According to B2GP-PLYP-D3(BJ)//ωB97X-D3(BJ), the reaction SiF(OSiH3)(g) + e⁻ → Si(OSiH3)⁺(g) + F(g) + 2e⁻ (remark: not checked against measurements) has a thermochemical threshold Eth(0 K) of 12.67 eV.